Calculated properties

Within r²SCAN+rVV10, the etch step (*O)SiF3 + Cl2(g) → *OCl + SiClF3(g) (Cl2 breaking the last Si-O back bond; once the site has reacted with 2 HF) on noncrystalline SiO₂ surface with 4.1 OH per 100 Å² (scission of the 1.60 Å bond at the Si with starting bonds Si-F 1.56, 1.57, 1.57 Å and Si-O 1.60 Å, in-plane cell area 1.45 nm²) (remark: one patch of a glass that a learned potential made; one site of one small amorphous model; the surface is metastable, as it has a lower form) is found to have a highest occupied level of the slab (before the step, relative to vacuum) of -8.19 eV and a lowest unoccupied level of the slab (before the step, relative to vacuum) of -1.76 eV.

Within r²SCAN+rVV10, the reaction N-Ta(NtBu)(NEt2)2* + N2H4 → N-Ta(NtBu)(NEt2)(NHNH2)* + HNEt2 (co-reactant's ligand exchange; following N-H* + Ta(NtBu)(NEt2)3 → N-Ta(NtBu)(NEt2)2* + HNEt2; the grafted Ta is bonded to one NH of the surface) on β-Si₃N₄(0001) functionalized with 6.0 NH₂ and 6.0 NH per square nanometer (in-plane supercell area of 1.50 nm²) is found to have a highest occupied level of the slab (after the step, with any gaseous product gone, relative to vacuum) of -4.46 eV, a lowest unoccupied level of the slab (after the step, with any gaseous product gone, relative to vacuum) of -0.81 eV and a change in the cell's outward dipole (after the step, with any gaseous product gone, from the surface before the step) of -0.16 e Å.

Within r²SCAN+rVV10, the reaction Si-H* + AlMe3 → Si-Me* + AlHMe2 (ligand's swap with surface hydrogen) on H-saturated Si(100)-2×1 (two H per dimer, one on each Si) (in-plane supercell area of 1.18 nm²) (remark: its k-points omit Γ, so the gap may be too wide) is found to have a highest occupied level of the slab (before the step, relative to vacuum) of -5.25 eV, a lowest unoccupied level of the slab (before the step, relative to vacuum) of -3.56 eV and a highest occupied level of the slab (after the step, with any gaseous product gone, relative to vacuum) of -5.08 eV.